Simulation summary

Q: What does Boltzmann equation in r²SCAN+U give for Mg3NiO4 (Pm-3m, cubic) (remark: without scattering by spins)?
A: The ratio of maximum to minimum directional lattice thermal conductivity at 600 K from the Boltzmann transport equation with r2SCAN+U is 1.00, the κ_lat along the lowest-conductivity axis (T = 600 K, BTE, r²SCAN+U) is 16.96 W/mK and the average lattice thermal conductivity at 600 K (r2SCAN+U) is 16.96 W/mK.

Q: What does Boltzmann equation in r²SCAN+U give for Ruddlesden-Popper Sr3Fe2O6 (remark: without scattering by spins)?
A: The ratio of maximum to minimum directional lattice thermal conductivity at 600 K from the Boltzmann transport equation with r2SCAN+U is 1.30, the κ_lat along the lowest-conductivity axis (T = 600 K, BTE, r²SCAN+U) is 2.24 W/mK and the average lattice thermal conductivity at 600 K (r2SCAN+U) is 2.69 W/mK.